First-principles data

According to r2SCAN+D4, As₂SeS₂ (P2₁/c) has a formation energy of -0.15 eV/atom.
According to HSE06, Y₂HfO₅ (Cmcm) has a formation energy of -3.69 eV/atom.
At the r2SCAN+rVV10 level, SnTe₅ (P3̄m1) shows a formation energy of -0.03 eV/atom.
According to HSEsol, Bi₂(SeO₃)₂(SeO₄) (C2/c) has a formation energy of -0.97 eV/atom.